cubic K2PtBr6 [Fm-3m], (111) surface, 12.2 Å film; PBE; γ_surf 0.05 J m⁻²
Cd3SSe2 [Immm], (001) surface, 11.8 Å film; LDA (remark: doubtful: it includes the strain energy of another functional's geometry); γ_surf 0.63 J m⁻²
Al₂GaP₃(112̄0) [P3m1], 5.8 Å film; revPBE (remark: doubtful: it includes the strain energy of another functional's geometry); γ_surf 0.83 J m⁻²
dhcp palladium(101̄0), 7.1 Å film; RPBE (remark: doubtful: it includes the strain energy of another functional's geometry); γ_surf 1.16 J m⁻²; vs observed: Pd (fcc, Fm-3m): mean surface energy = 2.1 J/m²
gray antimony (Sb), (0001) surface, 7.4 Å film; PET-MAD-S 1.6 (machine-learned potential); γ_surf 0.18 J m⁻²
PdCo(101̄0) [P3̄m1], 4.5 Å film; PET-OMat-S (machine-learned potential); γ_surf 1.54 J m⁻²
rock-salt hafnium(IV) carbide(0 0 1) [Fm3̄m], 4.6 Å film; SevenNet-l3i5 (machine-learned potential); γ_surf 1.74 J m⁻²; vs observed: HfC (phase not stated): mean surface energy = 1.825 J/m² (1773 K, multiphase equilibrium)
ordered In₀.₅Ga₀.₅Sb(112̄0) [P3m1], 4.5 Å film; r2SCAN; γ_surf 0.36 J m⁻²
Cu2Sb-type manganese aluminum germanide(0 0 1) [P4/nmm], 11.7 Å film; LDA (remark: doubtful: it includes the strain energy of another functional's geometry); γ_surf 1.65 J m⁻²
Ti3Cr3S [Cm], (010) surface, 3.8 Å film; PET-OMat-S (machine-learned potential); γ_surf 1.90 J m⁻²
AuCd-type PtMo(0 0 1), 4.9 Å film; PET-OMat-S (machine-learned potential); γ_surf 2.01 J m⁻²
RuIr [P-6m2], (11-20) surface, 9.6 Å film; PBE; γ_surf 3.30 J m⁻²
NiTeSe [P3m1], (11-20) surface, 7.4 Å film; r2SCAN (remark: doubtful: it includes the strain energy of another functional's geometry); γ_surf 0.68 J m⁻²
bromellite (beryllium monoxide), (101̄0) surface, 4.7 Å film; PET-OMat-S (machine-learned potential); γ_surf 0.81 J m⁻²
NbLaBa₂O₆(0 1 0) [C2/m], 12.3 Å film; AM05 (remark: doubtful: it includes the strain energy of another functional's geometry); γ_surf 0.97 J m⁻²
rock-salt yttrium monobismuthide(0 0 1) [Fm3̄m], 12.5 Å film; r2SCAN (remark: doubtful: it includes the strain energy of another functional's geometry); γ_surf 0.51 J m⁻²
CuZrSiAs(1 0 0) [P4/nmm], 9.1 Å film; RPBE (remark: doubtful: it includes the strain energy of another functional's geometry); γ_surf 1.40 J m⁻²
B3 aluminium antimonide(1 1 0), 13.1 Å film; SevenNet-0 (machine-learned potential); γ_surf 0.46 J m⁻²
ordered In₀.₄Ga₀.₄Al₀.₂As(112̄0) [R3m], 4.2 Å film; PET-MAD-S 1.6 (machine-learned potential); γ_surf 0.52 J m⁻²
AgAu₃(0 1 0) [C2/m], 7.2 Å film; EAM (force field); γ_surf 1.14 J m⁻²
φ-AgIn2 [I4/mcm], (101) surface, 8.9 Å film; PBEsol (remark: doubtful: it includes the strain energy of another functional's geometry); γ_surf 0.64 J m⁻²
ordered Na₀.₅Li₀.₅TiO₂(0 1 0) [C2/m], 4.4 Å film; PBEsol; γ_surf 1.42 J m⁻²
Ag₂Pd(1 0 0) [C2/m], 12.7 Å film; EAM (force field); γ_surf 1.39 J m⁻²
NiCoGeSi(0 0 1) [P2₁], 4.5 Å film; PET-OMat-S (machine-learned potential); γ_surf 0.93 J m⁻²
Pb3S2Se [C2/m], (100) surface, 19.3 Å film; PBE; γ_surf 0.32 J m⁻²
VTaN₂(1 0 0) [Imm2], 7.1 Å film; MACE-MPA-0 (machine-learned potential); γ_surf 2.00 J m⁻²
Al3P2As [I-4m2], (100) surface, 9.9 Å film; PET-OMat-S (machine-learned potential); γ_surf 0.82 J m⁻²
L12 PtNi₃(1 1 1), 4.2 Å film; revPBE (remark: doubtful: it includes the strain energy of another functional's geometry); γ_surf 1.58 J m⁻²
ordered Cd₀.₅Hg₀.₅S₀.₅Te₀.₅(112̄0) [P3m1], 4.4 Å film; LDA (remark: doubtful: it includes the strain energy of another functional's geometry); γ_surf 0.31 J m⁻²
Bi₂In₂Ni₃(0 0 1) [C2/m], 5.2 Å film; SevenNet-l3i5 (machine-learned potential); γ_surf 0.54 J m⁻²
orthorhombic barium dibromide(0 0 1), 4.9 Å film; r2SCAN; γ_surf 0.15 J m⁻²
wurtzite indium monophosphide(112̄0), 8.4 Å film; MACE-MPA-0+D3(BJ) (machine-learned potential); γ_surf 0.72 J m⁻²; vs observed: InP (F-43m): surface energy = 0.86 J/m² (single crystal, (110) face, indentation bend fracture)